Calculations on the reaction O2* → 2 O* on Ir(211) precovered with 1.8 CH2CHCH2 per nm² (1.09 nm² cell) with harmonic transition-state theory on rev-vdW-DF2 (remark: this method missed its lab check on clean surfaces' barriers; any barrier to entering the layer is left out; no saddle was found on the path) yield a log10 of the reactive sticking probability at 300 °C, assuming no blocking by the layer of 0.0.

With harmonic transition-state theory on r2SCAN+rVV10//rev-vdW-DF2, we obtain for N₂H₄* → NH₂NH* + H* on Mo(321) precovered with 3.0 (CH₃)₃CN/nm² (slab cell with a surface area of 1.67 nm²) (remark: the same calculation in rev-vdW-DF2 missed its lab check on clean surfaces' barriers; the layer has a lower arrangement that the search missed; the search may have missed a lower arrangement of the layer; any barrier to entering the layer is left out) a log10 of the reactive sticking probability at 300 °C, assuming no blocking by the layer of 0.0.

Calculations on the reaction Ru(hfac)2(CO)2* → Ru(hfac)2(CO)* + CO* on Ru(0001) precovered with 3.8 NH per nm² (1.59 nm² cell, hfac: hexafluoroacetylacetonate) with harmonic transition-state theory on RPBE//rev-vdW-DF2 (remark: any barrier to entering the layer is left out; may be too fast, as any rise to the separated fragments isn't counted) yield a log10 of the reactive sticking probability at 300 °C, assuming no blocking by the layer of -16.8.

Calculations on Al(CH₃)₃* to Al(CH₃)₂* + CH₃* conversion on an acac-precovered Rh(211) surface (1.7 acac per nm²) (1.78 nm² cell, acac: acetylacetonate) with harmonic transition-state theory on rev-vdW-DF2 (remark: this method missed its lab check on clean surfaces' barriers; any barrier to entering the layer is left out; only an estimate, as no saddle converged; may be too fast, as any rise to the separated fragments isn't counted) yield a log10 of the reactive sticking probability at 300 °C, assuming no blocking by the layer of 0.0.